Computed values

formula	symmetry	method	result
orthorhombic La3Sn7	Cmmm	DFT (r2SCAN)	resistivity times mean free path along worst axis 31.5 ×10⁻¹⁶ Ω m²
tetragonal HoNi2Ge2	I4/mmm	DFT (r2SCAN)	resistivity times mean free path along worst axis 12.4 ×10⁻¹⁶ Ω m²
RhPt8	I4/mmm	DFT (r2SCAN)	resistivity times mean free path along worst axis 5.80 ×10⁻¹⁶ Ω m²; spin polarisation of current 11 %
orthorhombic Ti6Fe5Ge	Immm	DFT (r2SCAN)	resistivity times mean free path along worst axis 19.2 ×10⁻¹⁶ Ω m²; spin polarisation of current 64 %